Simulation summary

DFT (r2SCAN) run on Pd1 Pt1 Si2 (space group Pmn21), (100)-oriented surface, thickness t = 3.6 Å (remark: doubtful: it includes the strain energy of another functional's geometry) finished: surface energy σ = 1.3 J/m²
DFT-PBE run on Bi1 Sb1 (space group P21/m), (010)-oriented surface, thickness t = 11.2 Å finished: surface energy σ = 0.4 J/m²
DFT (r2SCAN) run on C1 N2 Ti3 (space group C2/m), (100)-oriented surface, thickness t = 4.5 Å finished: surface energy σ = 3.7 J/m²
DFT-PBEsol run on Mg3 S1 Se2 (space group Cmc21), (010)-oriented surface, thickness t = 7.2 Å finished: surface energy σ = 0.5 J/m²